PET-OMat-S (machine-learned potential) run on Mn in I-43m, Zn substituting for Mn (site 3 of 4), 1 in 29 finished: substitution energy E_sub = 1.2 eV
AM05 run on SrAg6In4 in #143, Tl dopant on an In site (11-fold site), 1 out of 12 (remark: doubtful: it includes the strain energy of another functional's geometry) finished: substitution energy E_sub = 0.4 eV
hybrid DFT (HSE06) run on ZnWO4 in P2/c, Hf substituting for W, 1 in 4 finished: theoretical maximum gap around the Fermi energy = 4.373 eV, theoretical E_LUMO − E_HOMO = 0.000 eV
DFT (LDA) run on Ti3Se5 in #2, neutral Ti-site vacancy (site 3 of 4), periodic cell with 32 atoms finished: DOS within ~0.4 eV of EF = 0.574 states/eV per atom
DFT-PBEsol run on TiAlN in #119, Cr dopant on a Ti site, 1 out of 10 finished: DOS within ~0.4 eV of EF = 0.516 states/eV per atom, near-EF spin polarization = -0.79 %, total magnetization of the cell = 0.207 μB, highest spin magnetic moment among all atomic sites = 0.418 μB
rVV10 run on Ta2WMoO11 in #160, nanosheet, 1 layer thick finished: enthalpy of formation = -2.5 eV atom⁻¹
r²SCAN+D3(BJ) run on Y3Sb2S in #164, (11-20) surface, slab thickness = 12.5 Å finished: surface energy σ = 1.2 J/m2
DFT (r2SCAN) run on CuGeNO in #26, (110) surface, slab thickness = 8.4 Å finished: workfunction = 5.5 eV
DFT (r2SCAN) run on Mn3Si in Fm-3m, Rh substituting for Si, 1 in 8 finished: DOS within ~0.4 eV of EF = 0.593 states/eV per atom, near-EF spin polarization = 39.82 %, total magnetization of the cell = 55.12 μB, highest spin magnetic moment among all atomic sites = 3.263 μB
hybrid DFT (HSE06) run on Mo2Re2S5Te3 in Pm, O substituting for S (site 4 of 5), 1 in 10 finished: DOS within ~0.4 eV of EF = 0.327 states/eV per atom
hybrid DFT (HSE06) run on Sc2GeN in P63/mmc finished: DOS within ~0.2 eV of EF = 0.223 states/eV per atom
hybrid DFT (HSE06) run on Ag4Al3 in #107, Si dopant on an Al site (site 1 of 3), 1 out of 15 (remark: doubtful) finished: DOS within ~0.4 eV of EF = 0.285 states/eV per atom
DFT-PBEsol run on Ba4GeTeI2 in #10, neutral Ge antisite on the Te site, periodic cell with 32 atoms (remark: doubtful: the moment doesn't fit the electron count, so bands are partly filled on this k-mesh) finished: theoretical E_LUMO − E_HOMO = 0.000 eV
DFT (LDA) run on PtPdSi2 in #11, (010) surface, slab thickness = 7.1 Å finished: workfunction = 5.0 eV
rSCAN run on La4Ge3 in #220, neutral Ge-site vacancy, periodic cell with 28 atoms (remark: doubtful) finished: DOS within ~0.4 eV of EF = 0.705 states/eV per atom
HISS run on Pd3NiZn2 in #65, (010) surface, slab thickness = 19.0 Å finished: net spin moment = 0.2 Bohr magnetons per atom
DFT (r2SCAN) run on YScHf2P4 in #10, neutral Hf antisite on the Sc site, periodic cell with 32 atoms finished: average outward relaxation of the first-neighbor shell around the defect = -0.019 Å, maximum atomic displacement in the host lattice = 0.032 Å
mBEEF run on Au2Ag6Sb, film, in (010) orientation,, about 13 Å thick, orientation given in the ordered crystal's axes, with mercury in place of the outermost silver finished: DOS within ~0.2 eV of EF = 0.317 states/eV per atom
DFT (r2SCAN) run on ZrMo2 Laves phase, neutral Zr-site vacancy, periodic cell with 24 atoms finished: average outward relaxation of the first-neighbor shell around the defect = -0.012 Å, maximum atomic displacement in the host lattice = 0.018 Å
DFT (r2SCAN) run on Sn5Ge2Si5 in #156 finished: unit cell dimension a = 4.194 Å, c-axis length = 20.83 Å
DFT-PBEsol run on SrYZn2Ga2 in #164 finished: DOS within ~0.2 eV of EF = 0.391 states/eV per atom, Voigt–Reuss–Hill shear modulus = 41.57 GPa, aggregate Young's modulus Y (VRH) = 100.4 GPa, C11 = 144.9 GPa, C12 = 23.96 GPa, C13 = 30.34 GPa
vdW-DF-C09 run on Hf5MoRu4 in #123, (101) surface, slab thickness = 9.5 Å finished: workfunction = 3.4 eV
DFT-PBEsol run on Ba2CaTeO6 in Fm-3m, (110) surface, 11.8 Å film finished: EA = 2.8 eV
hybrid DFT (HSE06) run on ordered Ba0.25Ca0.75Se in #123, (110) surface, slab thickness = 9.2 Å finished: EA = 1.9 eV